DFT results

According to PBEsol, a single Cu adatom on a 1-ML pseudomorphic Cu film on Rh(111) (remark: not checked against measurements; the added element's arrangement is assumed) has an activation energy for adatom hopping along the easiest direction of 0.086 eV.